[r2SCAN+D4] Rb2AsP2 in Fmmm, neutral P vacancy, 30-atom supercell, elemental reference states: energy of formation = 1.4 eV
[r²SCAN] GaAlBP3 in P3m1, neutral B-on-Ga antisite, 54-atom cell, from the pure elements: energy of formation = 0.4 eV
[GGA-PBEsol] Co-Pt-Zn compound CoPtZn2 in P4/mmm, neutral Co vacancy, 32-atom supercell, elemental reference states: energy of formation = 0.4 eV
[MACE-MPA-0 (machine-learned potential)] cobalt aluminum germanide Co2Al2Ge in P-3m1, neutral Ge on the Al site, 30-atom supercell, elemental reference states: energy of formation = 0.4 eV
[HSE06] tantalum vanadium oxide TaVO5 in Pmc21, neutral vanadium on the Ta site, 28-atom supercell, elemental reference states (remark: doubtful: it includes the strain energy of another functional's geometry): energy of formation = 1.7 eV
[vdW-DF3-opt1] Sc5SiS5 in C2/m, neutral S on the Si site, 44-atom supercell, elemental reference states (remark: doubtful: it includes the strain energy of another functional's geometry): energy of formation = -2.9 eV
[MACE-MPA-0 (machine-learned potential)] Ti3SiO8 in Cm, neutral Ti vacancy (4-fold site), 36-atom supercell, elemental reference states: energy of formation = 13.2 eV
[r2SCAN+rVV10] titanium boride Ti3B2 in P4/mbm, neutral C interstitial, supercell size: 30 atoms, chemical potential limit: B-rich: energy of formation = -0.4 eV
[SOGGA] platinum palladium silicide Pt2PdSi4 in R-3m, neutral Si self-interstitial, 28-atom supercell, elemental reference states (remark: doubtful: it includes the strain energy of another functional's geometry): energy of formation = 0.4 eV
[rVV10] hafnium tin sulfide HfSnS4 in P3m1, neutral S vacancy (site 4 of 8), 48-atom supercell, elemental reference states: energy of formation = 1.5 eV
[GGA-PBEsol] potassium lead phosphide KPbP in P63mc, neutral Pb vacancy, 24-atom supercell, elemental reference states: energy of formation = 2.5 eV
[r²SCAN] Ge4Si3 in Cm, neutral Li interstitial, supercell size: 42 atoms, chemical potential limit: Ge-rich: energy of formation = 0.5 eV